How well do first-principles methods describe Cu2ZnSiSe4 (Pmn21)?

Density: calculated: GGA-PBE 5.1 g/cm³; GGA-PBEsol 5.38 g/cm³; HSE06+D3 5.42 g/cm³; r2SCAN+rVV10 5.34 g/cm³; r2SCAN meta-GGA 5.27 g/cm³; HSEsol 5.36 g/cm³; r2SCANh 5.27 g/cm³; HSE06 hybrid DFT 5.17 g/cm³ | lab: 5.22 g/cm³ (orthorhombic); 5.25 g/cm³
Band gap: calculated: r2SCANh 1.61 eV; HSEsol 1.71 eV; mBJ 1.30 eV; TM 0.70 eV; HSE06 hybrid DFT 1.69 eV; rSCAN 0.91 eV; GGA-PBE 0.37 eV; GGA-PBEsol 0.48 eV; DFT-LDA 0.53 eV; DD-r2SCANH with spin-orbit coupling 1.72 eV; r2SCAN meta-GGA 0.92 eV; HSE06 with spin-orbit coupling 1.64 eV; TASK 1.55 eV; r2SCAN+rVV10 0.94 eV | lab: 2.2 eV (wurtz-stannite, 300 K, indirect); 2.15 eV (wurtz-stannite, indirect, E perpendicular to c, extrapolated to 0 K)
Direct gap: calculated: GGA-PBEsol 0.48 eV; GGA-PBE 0.37 eV; rSCAN 0.91 eV; r2SCAN+rVV10 0.95 eV; HSE12 2.08 eV; mBJ 1.30 eV; HSE06 hybrid DFT 1.68 eV; r2SCAN meta-GGA 0.92 eV; SCAN+rVV10 0.83 eV; HSE06+D3 1.86 eV; GLLB-SC 1.61 eV; HSEsol 1.71 eV; r2SCANh 1.61 eV; DFT-LDA 0.53 eV | lab: 2.35 eV (smallest direct gap, wurtz-stannite, 300 K)